Calculated properties

Ba$_{4}$O$_{7}$ in C2/m by a fit to the RPA's screening (on r²SCAN's bands) → inverse range of the screening 1.37 Å⁻¹
InO$_{4}$Sb in P2$_{1}$/c by r²SCAN → volume 12.2 Å³ per atom
HfNa$_{2}$O$_{3}$ in C2/m by G0W0 with spin-orbit coupling → calculated band gap 7.32 eV
FeHf in Pm$\bar{3}$m by r²SCAN → largest atomic moment 0.92 μB, magnetisation 0.00 T, size of the spin polarisation at Fermi level 0.00 %, lead of parallel spins over the best other order -14 meV per magnetic atom
K$_{2}$Mo$_{2}$O$_{10}$W in P2$_{1}$2$_{1}$2$_{1}$ by r²SCAN+U+rVV10, with faces that a learned potential relaxed and DFT didn't → formation energy of a 5 nm particle, from slabs that a learned potential relaxed and DFT didn't -2.076 eV per atom
L10 PtZn in P4/mmm, (101) surface, slab: large by r²SCAN → adsorption energy of H by r2SCAN -0.47 eV, adsorption energy of S by r2SCAN -1.25 eV, adsorption energy of H less that of S by r2SCAN 0.77 eV
SiTi$_{2}$ in Immm by r²SCAN → volume 15.3 Å³ per atom
C$_{3}$In$_{2}$N$_{6}$ in C2/m by r²SCAN → volume 14.0 Å³ per atom